compound, space group, system, method, remark, result, experimental value
AlBP2, "R3m, No. 160", at 4 GPa, hybrid DFT (HSE06), -, theoretical smallest valence-to-conduction band gap at the same k-point 2.533 eV, -
Al5C3N, "P63mc, No. 186", +3% biaxial strain in the (10-10) plane, hybrid DFT (HSE06), -, theoretical smallest valence-to-conduction band gap at the same k-point 2.411 eV, -
InGa5AlP7, "R3m, No. 160", on the lattice of InGa5AlAs7, r2SCAN0+SOC, -, theoretical smallest valence-to-conduction band gap at the same k-point 2.466 eV, -
GaAlN2, "Pmmn, No. 59", -3% biaxial strain in the (100) plane, hybrid DFT (HSE06), -, theoretical smallest valence-to-conduction band gap at the same k-point 3.735 eV, -
B2 BaTe, -, -, AM05, -, theoretical smallest valence-to-conduction band gap at the same k-point 0.964 eV, -
N2S3O, Cc, at 2 GPa, DD-r2SCANH, -, theoretical smallest valence-to-conduction band gap at the same k-point 3.939 eV, -
AlIn2N3, "Imm2, No. 44", -, GW (G0W0 from r2SCAN), -, theoretical smallest valence-to-conduction band gap at the same k-point 1.503 eV, -
Ga2Sc3N5, "R3m, No. 160", -, SCAN0, -, theoretical smallest valence-to-conduction band gap at the same k-point 4.305 eV, -
rock-salt PbSe, Fm-3m, -, B3LYP, -, theoretical smallest valence-to-conduction band gap at the same k-point 1.123 eV, "smallest direct gap 0.29 eV (rocksalt, 300 K)"
K2AuCuTe2, "C2/m, No. 12", -, hybrid DFT (HSE06), -, theoretical smallest valence-to-conduction band gap at the same k-point 2.266 eV, -
CsCu3S2, C2/m, -, DFT (LDA), -, theoretical smallest valence-to-conduction band gap at the same k-point 0.732 eV, -
SrP4, "P21/c, No. 14", -, DFT (r2SCAN), -, theoretical smallest valence-to-conduction band gap at the same k-point 0.865 eV, -
MgCd4S5, "R3m, No. 160", "-3.6% biaxial strain in the (11-20) plane, other dimensions held", DFT (r2SCAN), -, theoretical smallest valence-to-conduction band gap at the same k-point 1.912 eV, -
CsAuF6, R-3, -1% biaxial strain in the (10-10) plane, DFT (PBEsol), -, theoretical smallest valence-to-conduction band gap at the same k-point 2.429 eV, -
Ga2Al4PNAs4, "Cm, No. 8", -, hybrid DFT (HSE06), -, theoretical smallest valence-to-conduction band gap at the same k-point 1.068 eV, -
LaPbSbO6, "P312, No. 149", -, evGW0@PBEsol, -, theoretical smallest valence-to-conduction band gap at the same k-point 3.955 eV, -
InAlAsSb, Pmm2, -, DFT (r2SCAN), -, theoretical smallest valence-to-conduction band gap at the same k-point 0.558 eV, -
ScInS3, P21/m, on the lattice of ScInSe3, optB88-vdW, -, theoretical smallest valence-to-conduction band gap at the same k-point 1.452 eV, -
GaCl, "C2/m, No. 12", +3.6% shear strain between [100] and [010], optPBE-vdW, -, theoretical smallest valence-to-conduction band gap at the same k-point 0.344 eV, -
InGa5P6, "P3m1, No. 156", -, hybrid DFT (HSE06), -, theoretical smallest valence-to-conduction band gap at the same k-point 1.723 eV; orientationally averaged effective hole mass (harmonic average) 0.332 m_0, -
chalcopyrite CuInS2, -, -, hybrid DFT (HSE06), -, theoretical smallest valence-to-conduction band gap at the same k-point 1.250 eV, band gap 1.5 eV (chalcopyrite)
SnGe5Se5Te, "P3m1, No. 156", at 1 GPa, LDA+SOC, doubtful: the gap is so narrow that the bands may be crossed or inverted, theoretical smallest valence-to-conduction band gap at the same k-point 0.114 eV, -
Lu2Al2GaN5, "R-3m, No. 166", -, DFT (r2SCAN), -, theoretical smallest valence-to-conduction band gap at the same k-point 2.399 eV, -
rhombohedral As2Te3, -, +1.6% biaxial strain in the (0001) plane, HSE06+D3(BJ), -, theoretical smallest valence-to-conduction band gap at the same k-point 0.215 eV; strain energy per atom 4.118 meV atom⁻¹; average in-plane stress (σxx + σyy)/2 (tensile > 0) 1.569 GPa, unstrained As2Te3 (C2/m): band gap 1.0 eV (298 K)